DFT results

β-Si3N4, complex formed by a missing nitrogen atom and carbon replacing nitrogen, charge +1, spin 1/2, on the N site with 3 Si at a mean 1.74 Å and the N site with 3 Si at a mean 1.74 Å, about C1 symmetry, nucleus: N with 3 Si at 1.73 to 1.75 Å, 3.09 Å from the atom with the most spin / DD-PBE0 on HSE06 geometries (remark: this charge is never the stable one) / isotropic ¹⁴N hyperfine coupling a: 3.00 MHz / axial ¹⁴N hyperfine coupling b (A∥ = a + 2b): 1.43 MHz / quadrupole coupling eQVzz/h of ¹⁴N: -2.15 MHz / net spin on the atom (in its Voronoi cell): 0.026 electrons
wurtzite GaN [P63mc], copper replacing gallium, charge -1, spin 1/2, about Cs symmetry, nucleus: N with 3 Ga at 1.92 Å and 1 Cu at 1.96 Å, 1.96 Å from the atom with the most spin / PBEsol on HSE06 geometries (remark: not a gapped ground state in this method) / isotropic ¹⁴N hyperfine coupling a: 21.1 MHz / axial ¹⁴N hyperfine coupling b (A∥ = a + 2b): 8.63 MHz / quadrupole coupling eQVzz/h of ¹⁴N: 0.48 MHz / net spin on the atom (in its Voronoi cell): 0.183 electrons